{"compound": "insertion NiCl2(g) + SiCl2(g) → Ni(SiCl3)Cl(g)", "method": "ωB97X-D3(BJ)", "remark": "an atom bridges the metal and another atom in the product", "Ni-Cl distance (broken bond, in the product) [Å]": 3.61, "Ni-Cl Mayer bond order (broken bond, in the product)": 0.03, "Ni-Si distance (new bond in the product) [Å]": 2.06, "Ni-Si Mayer bond order (new bond in the product)": 1.08, "Si-Cl distance (new bond in the product) [Å]": 2.01, "Si-Cl Mayer bond order (new bond in the product)": 1.27}